{"compound": "near-interfacial O_i defect in an a-HfO2/a-In2O3 stack", "system": "6.9 Å deep in the amorphous In2O3 measured from interface #1, number of bonds: 2 to O for charge +2 e, 4 to In for charge -2 e", "method": "HISS", "remark": "one site in one model; shallow levels aren't counted; its depth differs with its charge", "preferred charge state for a Fermi level at the valence band top of amorphous In2O3 [e]": 2, "thermodynamically stable charge state for E_F at the a-In2O3 CBM [e]": -2}